Computed values

We ran optB88-vdW//rev-vdW-DF2 on the reaction CH3CC* → CH2CC* + H* on Si-terminated CoSi2(111) (remark: the same calculation in rev-vdW-DF2 missed its lab check) and found that its barrier height from the adsorbed reactant to the transition state is 1.52 eV.

When the B–H complex (B_Si–H_i) in quartz (O2Si) (space group P3221) (N↑ − N↓ equivalent to 1 μB at q = +1 and 0 μB at q = 0) is calculated with HISS (remark: one vibration describes it poorly; from an extrapolated curve; such barriers missed their lab check, and real ones can be far lower), the ΔEb for hole capture, q = 0 (classical, from potential energy curves along the configuration coordinate) is 0.25 eV and the hole capture barrier from Marcus theory (initial charge state 0) is 0.22 eV.

We ran r2SCAN on the 3C polytype of SiC (F-43m) with gallium substituting for 3.12% of the carbon at a dopant density of 1.5×10²¹ cm⁻³ (non-SOC calculation, ordered array of neutral impurities, host at its undoped r2SCAN lattice constants) (remark: not checked against measurements; the valence band edge is ill-defined) and found that its theoretical mean energy of the lowest majority-spin impurity band in the gap (above the valence band edge) is 0.55 eV, its theoretical bottom of the lowest majority-spin impurity band in the gap (above the valence band edge) is 0.36 eV, its theoretical top of the lowest majority-spin impurity band in the gap (above the valence band edge) is 1.04 eV, its occupancy of the lowest majority-spin impurity band in the band gap is 100 %, its share on Ga of the lowest majority-spin impurity band in the gap is 31 % and its share on Ga's neighbors of the lowest majority-spin impurity band in the gap is 26 %.

We ran PBEsol (partly with r2SCAN force constants) + T-matrix and Boltzmann transport on a Ni interstitial defect (Ni_i) in diamond (C) (uncharged defects, concentration 1×10^20 cm^-3) (remark: the same calculation in r2SCAN missed its lab check; from a small supercell, whose images affect the defect strongly) and found that its ⟨τph-def⁻¹⟩ at 4 THz (IFC perturbation only) is 14 ns⁻¹, its ⟨τph-def⁻¹⟩ at 6 THz (IFC perturbation only) is 270 ns⁻¹, its ⟨τph-def⁻¹⟩ at 8 THz (IFC perturbation only) is 570 ns⁻¹, its ⟨τph-def⁻¹⟩ at 12 THz (IFC perturbation only) is 200 ns⁻¹, its ⟨τph-def⁻¹⟩ at 16 THz (IFC perturbation only) is 150 ns⁻¹ and its ⟨τph-def⁻¹⟩ at 24 THz (IFC perturbation only) is 150 ns⁻¹.

We ran RPBE//r2SCAN+rVV10 on the removal of one surface atom as AlF3(g) on initially pristine α-Al2O3(0001) with HF adsorbed at 10.2 nm⁻² (in-plane supercell area: 1.37 nm2) (remark: not checked against measurements; a rebuilt layer, which a real surface needn't reach; an upper bound) and found that its removal energy at the easiest site found, with any ligands taken from the surface is 1.91 eV.

We ran HSE06 on a regular Si-Si bond with added H near the interface of Si4O5N2 on Si(001) (z = 1.0 Å into Si, with z = 0 at interface 1) (remark: one site in one model; one charge is only metastable; the defect moves or rebonds away from this site; this method missed its lab check) and found that its Et − Ev (0/-1), Si is 1.24 eV.

When the reaction pyrrole → NC4H4* + H* (by N-H scission, with the H going to the surface's N) on clean (100)-oriented TiN surface (lateral cell area 1.16 nm², under 10 Pa of gas) is calculated with transition-state theory on optB88-vdW//r2SCAN+rVV10 (remark: r2SCAN+rVV10 missed its lab check on sticking probabilities; the product can fall back, so it assumes a further step that takes 1 s), the log10 of the net turnover frequency in s⁻¹ at 150 °C, neglecting competing reactions is -7.3, the log10 of the net turnover frequency in s⁻¹ at 250 °C, neglecting competing reactions is -8.3, the log10 of the net turnover frequency in s⁻¹ at 350 °C, neglecting competing reactions is -9.0 and the log10 of the net turnover frequency in s⁻¹ at 450 °C, neglecting competing reactions is -9.4.

We ran ωB97M-V//ωB97X-D3(BJ) on the gas-phase dissociation CH2tBu → tBu + CH2 (parent molecule: neopentyl radical) (remark: not checked against measurements) and found that its ΔE_diss(0 K) is 4.02 eV.

We ran rev-vdW-DF2//r2SCAN+rVV10 on the reaction HBr(g) → HBr(surface, split or whole) on otherwise bare amorphous InGaZnO4 slab carrying 12.0 adsorbed HBr per nm² (in-plane supercell area: 1.16 nm2) (remark: not checked against measurements; a rebuilt layer, which a real surface needn't reach; one patch of a glass that a learned potential made) and found that its mean reaction energy between zero coverage and this coverage is -1.48 eV and its incremental reaction energy, averaged from 7.7 per nm² up to this coverage is -1.10 eV.

We ran transition-state theory on rev-vdW-DF2//r2SCAN+rVV10 on the reaction HfCp(NMe2)3 → Hf(C5H5)(NMe2)2* + NMe2* (HfCp(NMe2)3 = (cyclopentadienyl)tris(dimethylamido)hafnium) at a full inhibitor layer of 3-hexyne (bound by hexyne → C6H9* + ½ H2; 2.7 per nm²), less one molecule per cell, on bare Cu(111) (1.48 nm² cell, gas at 10 Pa) (remark: not checked against measurements; an unconfirmed saddle; the inhibitors move aside, over an unknown barrier; with estimated vibrations) and found that its log10 of the forward rate constant from the adsorbed state (s⁻¹) at 250 °C is -10.5.

We ran PBEsol on rescaled r2SCAN cells on amorphous Ru50Zr50 (without spin) (remark: not checked against measurements; a learned potential made the glass) and found that its mass-to-volume ratio is 9.03 g/cm³.

When single Ag atom on freestanding pristine monolayer GaS is calculated with RPBE on r2SCAN+rVV10 geometries (remark: not checked against measurements), the through-sheet diffusion barrier from where the atom lands is 1.66 eV.

When a full inhibitor layer of 1,3-dimethylimidazol-2-ylidene (bound by IMe → C5H7N2* + ½ H2) on bare W(110) slab (1.48 nm² surface unit cell, packing density 3.4 molecules/nm²) is calculated with r2SCAN+rVV10 (remark: the full layer is bonded otherwise than a lone molecule), the mean C–W bond distance between adsorbate and surface is 2.29 Å, the mean charge of a molecule's largest adsorbed fragment from Bader analysis is -0.72 e and the Δμz of the cell relative to the uninhibited surface, with z along the outward normal and positive meaning positive end outward is 2.50 e Å.

We ran ωB97M-V//ωB97X-D3(BJ) on the reaction RuI(CO)4(g) + e⁻ → RuI(CO)3⁻(g) + CO⁺(g) + e⁻ (remark: not checked against measurements) and found that its thermochemical threshold at 0 K is 12.55 eV.

We ran HSE06 (partly with r2SCAN force constants) + T-matrix and Boltzmann transport on substitutional Ti on the Al site (Ti_Al) in zinc-blende AlP (1×10²⁰ cm⁻³ of defects in the +1 charge state, neglecting phonon-carrier scattering) (remark: the same calculation in r2SCAN missed its lab check on dopants that give free carriers; the defect's scattering is probably a little low) and found that its relative decrease in lattice thermal conductivity κL at 300 K is 43 % and its 300 K thermal resistivity rise due to defects is 7.3 m K/kW.

When substitutional La on the Y site (La_Y) in Al3N4Y (space group Cm) (ordered phase of the alloy) is calculated with r2SCAN, the shortest La–N bond length, q = +1 is 2.19 Å, the magnitude of the La displacement from its lattice site for defect charge +1 is 0.22 Å, the shortest La–N bond length, q = 0 is 2.22 Å and the magnitude of the La displacement from its lattice site for defect charge 0 is 0.05 Å.